DFT results

crystal; symmetry; case; functional; result
rutile SnO2; P42/mnm; +3% uniaxial strain along [001]; rigid-ion Morse (force field); "E(ε) − E(0) 11.21 meV/atom; uniaxial stress σ (positive in tension) 9.888 GPa"
tetragonal ordered W0.75Mo0.25O3; P4, No. 75; (001)-plane biaxial strain: +0.75%; MACE-MPA-0 (machine-learned potential); "E(ε) − E(0) 0.681 meV/atom; direction-averaged in-plane stress σ_ip (positive for tension) 1.105 GPa"
Y2Zr2O7; Fd-3m; -0.8% biaxial strain in the (001) plane; GGA-PBEsol; "E(ε) − E(0) 1.873 meV/atom; direction-averaged in-plane stress σ_ip (positive for tension) -2.831 GPa"
tetragonal Fe3Pt2Ni3; P4mm, No. 99; [110] axis strained uniaxially by -3%; MACE-MPA-0 (machine-learned potential); "E(ε) − E(0) 10.06 meV/atom; uniaxial stress σ (positive in tension) -8.934 GPa"